Calculated properties

ωB97M-V//r²SCAN+rVV10 gives Hf(NMe2)4 adsorbed on AlN(10-10), with one F on each top Al and one H on each top N (coverage 1.08 per nm², intact) (remark: not checked against measurements) an adsorption energy (negative if bound) of -1.26 eV.

r²SCAN on HSE06 geometries predicts that a N-for-O substitution complexed with a N-for-O substitution in α-quartz germanium dioxide in P3121 (charge -1, spin 1/2, about C1 symmetry, nucleus: O with 2 Ge at 1.72 to 1.79 Å, 5.78 Å from the atom with the most spin) (remark: this charge is never the stable one; in a test radical the isotropic part was over 25% off the all-electron value) has an isotropic ¹⁷O hyperfine coupling a of -8.74 MHz and an axial ¹⁷O hyperfine coupling b (A∥ = a + 2b) of -1.09 MHz.

LAK on r²SCAN geometries predicts that an In atom (bonded to 5 O; to 4 O without the defect; 3.59 Å from the defect) at an O vacancy holding two H (charge +2; as one H on metal and a hydroxyl; the missing O was bonded to 1 In and 2 Ga; nearest metals Ga at 1.8 Å, Ga at 2.0 Å, In at 2.6 Å, In at 3.3 Å and In at 3.3 Å) in amorphous indium-gallium oxide (2:1 In:Ga) (remark: such values missed their lab check, which had only other elements; a learned potential made the glass; includes a lasting rearrangement of the glass; the sign means little, as η is near 1) has a quadrupole coupling C_Q of ¹¹⁵In of -246 MHz.

TASK on r²SCAN+rVV10 geometries predicts that a metal-ferroelectric-metal stack of (111)-oriented Pca2_1 Hf0.5Zr0.5O2 and Rh(111) electrodes at zero bias (6 cation planes thick, ordered alloy, fcc Rh strained to fit the film, abrupt single-domain model, polarization counted from cubic fluorite, with 1/2 O removed and 1/2 N added for each outermost cation at its top interface) (remark: not checked against measurements; such voltages were far off in lab checks, mostly with the wrong sign) has a built-in voltage (top electron barrier minus bottom, at zero displacement field) of -0.34 V.

ωB97M-V/SMD//B3LYP-D4 gives the sixth transition state in the aqueous cleavage of the Si-N bond of Si(OSiH3)(NH2)2-NHSiH3 (a cluster model of silicon oxynitride) by H3PO4 with H3O⁺ (3 further explicit waters, etchant at 1 mol/L, its parts already together, associative path; at this point: Si-O forms) a Si-N Wiberg bond order (bond to the leaving group) of 0.52, an intrinsic atomic orbital charge on the central Si of 1.81 e, an intrinsic atomic orbital charge on the leaving N of -0.95 e and a Si-O Wiberg bond order (forming bond) of 0.06.

r²SCAN + transition-state theory with a kT/h prefactor gives an O vacancy near the interface of SiO2 on the polar faces of 4H-SiC (3.5 Å into the amorphous SiO2 from interface 1, the Si face, (0001), of 4H-SiC against SiO2, total charge +1, reaction: Si-H-Si → Si-Si + H on a nearby anion) (remark: one path at one site in one model; not checked against measurements) a log10 of the zero-point-corrected forward rate per second (at 125 °C) of -18.5 and a log10 of the zero-point-corrected forward rate per second (at 400 °C) of -5.4.

r2SCAN gives O_i defect in amorphous In-Ga oxide, cation ratio In:Ga = 3:1 (per-site values, averaged) (remark: a learned potential made the glass; not checked against measurements; it may sooner change its charge at some sites; a lower hop is often missed) a lowest single-hop barrier (charge -2, the spare oxide ion moves on) of 0.84 eV.

PBEsol on HSE06 geometries predicts that an Os-for-Al substitution in sapphire (alumina) (charge 0, spin 1/2, about C3 symmetry, nucleus: Al with 6 O at 1.84 to 2.03 Å, 2.69 Å from the atom with the most spin) (remark: the isotropic part lacks core polarization) has an isotropic ²⁷Al hyperfine coupling a of 2.72 MHz and an axial ²⁷Al hyperfine coupling b (A∥ = a + 2b) of 0.92 MHz.

detailed balance with unit sticking on RPBE//rev-vdW-DF2 predicts that AlH2Cp adsorbed on Al-terminated D023-ZrAl3(110) (remark: the same calculation in rev-vdW-DF2 missed its lab check on binding energies) has a log10 of the desorption rate constant in s⁻¹ (200 °C) of 2.1, a log10 of the desorption rate constant in s⁻¹ (300 °C) of 4.9 and a log10 of the desorption rate constant in s⁻¹ (400 °C) of 6.8.

rev-vdW-DF2 predicts that Si3H8 adsorbed on Si-terminated TaSi2(10-12) precovered with 11.8 Si per nm² (1.53 nm² cell) (remark: this method missed its lab check on clean surfaces; an adsorbed state may be short-lived; it may split as it lands; the clean surface was searched harder than the layer; it binds differently on the clean surface) has a change in adsorption energy from the clean surface (positive if weaker) of 0.49 eV.

HSE06 gives a Co-for-La substitution in hexagonal lanthanum oxide in P-3m1 (remark: this method missed its lab check on levels) an emission width at 300 K (electron capture at charge 0) of 0.74 eV.

r2SCAN predicts that a Ga atom (bonded to 4 O; 3.00 Å from the defect) at an O vacancy holding one H (charge -1; as H on metal; the missing O was bonded to 2 Ga and 2 Zn; nearest metals Ga at 1.8 Å, Zn at 2.1 Å, Zn at 2.1 Å, Ga at 2.4 Å and Ga at 3.3 Å) in amorphous gallium-zinc oxide (2:1 Ga:Zn) (remark: not checked against measurements; a learned potential made the glass; metals trap two of the electrons; includes a lasting rearrangement of the glass; without the cell's charged background, about 0.2 eV higher per unit of positive charge; with the core hole its sign may differ) has an initial-state Ga 1s binding-energy shift (relative to its element's mean in the defect-free film) of 0.07 eV and an initial-state Ga 1s binding-energy shift (relative to the same atom without the defect) of -0.18 eV.

harmonic transition-state theory on RPBE//rev-vdW-DF2 gives the reaction Mo((CH3)3CN)2(N(CH3)2)2* → Mo((CH3)3CN)(N(CH3)2)2* + (CH3)3CN* on Mo(110) precovered with 2.3 (CH3)3CN per nm² (1.75 nm² surface supercell) (remark: may be too fast, as any rise to the separated fragments isn't counted; the reactant is unbound in this method, so this means little) a log10 of the forward rate constant in s⁻¹ (200 °C) of -2.2, a log10 of the forward rate constant in s⁻¹ (300 °C) of 0.4 and a log10 of the forward rate constant in s⁻¹ (400 °C) of 2.3.

r2SCAN predicts that Na_{i} diffusion in titanium silicon carbide (Ti3SiC2) in P63/mmc has a Bader charge of Na (in the lowest state) of 0.69 e, a magnetic moment of Na (in the lowest state) of 0.08 μB, a relaxation volume (in the lowest state) of 17.1 Å³, a shortest Na-Ti distance (in the lowest state) of 2.77 Å, a shortest Na-Si distance (in the lowest state) of 2.97 Å and a shortest Na-C distance (in the lowest state) of 3.55 Å.

RPBE predicts that InP in P63mc (wurtzite structure, in tension along [2-1-10], other stresses relaxed) has a true tensile stress (at 15% tensile strain) of 8.09 GPa, a true tensile stress (at 17.5% tensile strain) of 8.68 GPa, a true tensile stress (at 20% tensile strain) of 9.12 GPa, a true tensile stress (at 22.5% tensile strain) of 9.43 GPa, a true tensile stress (at 25% tensile strain) of 9.65 GPa and a true tensile stress (at 27.5% tensile strain) of 9.76 GPa.

PBEsol ΔSCF on r²SCAN+rVV10 geometries predicts that a surface Cu atom (bonded to 11 Cu, and to Co of the adsorbate; 1.2 Å below the adsorbate-free surface's top heavy atom) beside the adsorbed product of the step CoCp(CO)2 → Co(C5H5)(CO)* + CO* on bare Cu(110) slab (adsorbed at a surface density of 0.93 × 10¹⁴ per cm²) (remark: its lab check passed, but had no case like this; the product may have lower forms) has a core-level Cu 2p3/2 binding energy (from the Fermi level, calibrated to one measured line) of 932.70 eV and a core-level Cu 2p3/2 binding-energy shift (relative to the substrate's own line) of -0.11 eV.

HSE06 on r²SCAN geometries gives an O atom (bonded to 3 Ga; 2.96 Å from the defect) at an O vacancy (charge 0; the missing O was bonded to 3 Ga; nearest metals Ga at 1.4 Å, Ga at 1.8 Å, Ga at 2.2 Å, Ga at 2.8 Å and Ga at 3.0 Å) in amorphous Ga2O3 (remark: such values missed their lab check; a learned potential made the glass) a quadrupole coupling C_Q of ¹⁷O of 5.58 MHz.

ωB97M-V/SMD//B3LYP-D4 predicts that the second transition state in the aqueous cleavage of the Si-O bond of Si(OH)3-OH by acid hydrolysis with H3O⁺ (6 further explicit waters, etchant at 1 mol/L, associative path; at this point: H transfer) has a Si-O Wiberg bond order (bond to the leaving group) of 0.43, an intrinsic atomic orbital charge on the central Si of 1.89 e and an intrinsic atomic orbital charge on the leaving O of -0.72 e.

HSE06 on r²SCAN+rVV10 geometries predicts that the polar Pca2₁ phase of ZrO2 with 6.25 cat.% La and compensating vacancies on 1.56% of O sites ((111)-oriented film at -1% epitaxial strain, biaxial, one Zr30La2O63 special quasirandom structure, uniform switching in which polar layers become spacers and vice versa) (remark: not checked against measurements) has a switching barrier of 36.2 meV per formula unit.

r²SCAN+rVV10//rev-vdW-DF2 gives *SiH3CH3 decomposition to *CH3 + *SiH3 over the Si-terminated (110) facet of Mo3Si already covered by 5.9 I adatoms per nm² (1.35 nm² surface supercell) (remark: the same calculation in rev-vdW-DF2 missed its lab check on clean surfaces' barriers; an adsorbed state may be short-lived; the layer rearranges into a higher form than its reference, and a lower one may exist) a reverse activation barrier from the separately adsorbed products of 0.27 eV.

ωB97X-D3(BJ) gives the gas-phase oxidative addition Rh(acac)(cod) + N2H4 → Rh(acac)(NH2)2(cod) (acac: acetylacetonate, cod: 1,5-cyclooctadiene) a Hirshfeld charge on the Rh in the product of 0.52 e.

binary-encounter-Bethe (BEB) theory on G0W0 levels//ωB97X-D3(BJ) predicts that gaseous MoF5(OH) (name: pentafluoro(hydroxo)molybdenum) (remark: not checked against measurements) has an electron-impact ionization rate coefficient (Maxwellian electrons, kT = 2 eV) of 3.2e-17 m³/s, an electron-impact ionization rate coefficient (Maxwellian electrons, kT = 3 eV) of 5.5e-16 m³/s, an electron-impact ionization rate coefficient (Maxwellian electrons, kT = 5 eV) of 6.3e-15 m³/s and an electron-impact ionization rate coefficient (Maxwellian electrons, kT = 10 eV) of 5e-14 m³/s.

r2SCAN predicts that a Zn atom (bonded to 4 O at 1.93 to 2.03 Å) in non-crystalline In–Ga–Zn oxide with [In]:[Ga]:[Zn] = 5:1:6 (melt-quench model no. 7, without defects) (remark: such values missed their lab check; a learned potential made the glass) has a quadrupole coupling C_Q of ⁶⁷Zn of 22.3 MHz and a field-gradient asymmetry η of 0.77.

HSE06 at r²SCAN's lattice predicts that a vacancy on the Ge sublattice complexed with interstitial O in zinc blende SiGe (ordered alloy, charge 0, C2v) has a mean distance from O to 2 Si neighbours (for the defect's O, 64-site cell, one k-point) of 1.685 Å.

r²SCAN+rVV10 predicts that a metal-ferroelectric-metal stack of (111)-oriented Pca2_1 Hf0.5Zr0.5O2 and Pt(111) electrodes at zero bias (6 cation planes thick, ordered alloy, fcc Pt strained to fit the film, abrupt single-domain model, polarization counted from cubic fluorite, with 1 O added for each outermost cation at its top interface, polarized toward the top interface, planes counted from the interface that the polarization points away from) (remark: not checked against measurements; an electrode reconstructed) has an out-of-plane polar cation-anion offset in cation plane 1 of 0.16 Å, an out-of-plane polar cation-anion offset in cation plane 2 of 0.20 Å, an out-of-plane polar cation-anion offset in cation plane 3 of 0.20 Å, an out-of-plane polar cation-anion offset in cation plane 4 of 0.20 Å, an out-of-plane polar cation-anion offset in cation plane 5 of 0.20 Å and an out-of-plane polar cation-anion offset in cation plane 6 of 0.23 Å.

r2SCAN predicts that S diffusion along the Σ7(321)[-111] STGB in fcc Rh (remark: this method missed its lab check) has a segregation energy from its most stable site in bulk Rh (negative if bound) of -1.55 eV.

r²SCAN+rVV10 predicts that the band of the antisymmetric C-H stretch of CH3 bonded to Si (6 modes per cell) at the reacting site before the step O-SiMe3* + InMe3 → O-InMe2* + SiMe4 (earlier: SiMe3(NMe2) binds at O-H and loses NMe2 as HNMe2) on α-cristobalite SiO2(101) with 4.9 single silanols per nm² (1.6 nm² cell) (remark: such values missed their lab check in r2SCAN+rVV10) has a harmonic wavenumber of the band's lowest mode of 3089 cm-1, a harmonic wavenumber of the band's highest mode of 3098 cm-1, a harmonic wavenumber (as seen by a field normal to the surface) of 3097 cm-1 and a harmonic wavenumber (as seen by a field parallel to the surface) of 3091 cm-1.

HSE06 gives a Ti-for-In substitution complexed with an O interstitial in bixbyite indium oxide in Ia-3 (charge +2, spin 1/2, on the In site with 6 O at a mean 2.19 Å, about C1 symmetry, nucleus: In with 6 O at 2.10 to 2.31 Å, 4.52 Å from the atom with the most spin) (remark: the isotropic part lacks core polarization) an isotropic ¹¹⁵In hyperfine coupling a of -11.4 MHz and an axial ¹¹⁵In hyperfine coupling b (A∥ = a + 2b) of -0.13 MHz.

ωB97X-D3(BJ) gives the gas-phase reaction GeH4 + CH3CH2OH → GeH3OCH2CH3 + H2 an activation entropy at 298 K and 1 bar (from separated reactants, singlet path) of -132.9 J/(mol K) and a zero-point contribution to the activation enthalpy (from separated reactants, singlet path) of -6.2 kJ/mol.

transition-state theory on rev-vdW-DF2//r²SCAN+rVV10 predicts that the reaction GaCl3(g) → GaCl2* + Cl* (dissociative adsorption; GaCl2 goes to the As atom and Cl to the Ga atom) at two bonded surface atoms (bare Ga and bare As) on adsorbate-free GaAs(110) (surface cell area 1.35 nm²) (remark: r2SCAN+rVV10 missed its lab check on barriers) has a log10 of the rate constant of crossing the barrier in s⁻¹ (from the adsorbed state, 400 °C) of 7.4, a log10 of the rate constant of crossing the barrier in s⁻¹ (from the adsorbed state, 550 °C) of 8.4 and a log10 of the rate constant of crossing the barrier in s⁻¹ (from the adsorbed state, 700 °C) of 9.1.

harmonic transition-state theory on optB88-vdW//rev-vdW-DF2 predicts that cleavage of hydrogen from surface-bound CH2CH, with C2H2 and H both staying adsorbed, on Ni2Al3(10-11) terminated by aluminum (remark: the same calculation in rev-vdW-DF2 missed its lab check on barriers) has a log10 of the forward rate constant in s⁻¹ (200 °C) of 7.5, a log10 of the forward rate constant in s⁻¹ (300 °C) of 8.5, a log10 of the forward rate constant in s⁻¹ (400 °C) of 9.2 and a log10 of the backward rate constant in s⁻¹ (300 °C, per site at unit coverages) of 3.8.

LDA on rescaled PBEsol geometries gives the A step (close-packed, with a square microfacet) on the Ti-ended (111) surface of TiN in Fm-3m (unreconstructed, one layer high, from the vicinal (335) surface with terraces 9.5 Å wide, lowest-energy edge termination in PBEsol at midway chemical potentials, whose least coordinated atom is N with 3 neighbours, with 1.3 more N atoms per period than the crystal and its terraces would have) (remark: such dipoles came out smaller than the few measured ones) a step dipole moment per period (positive if it lowers the work function) of 0.278 D.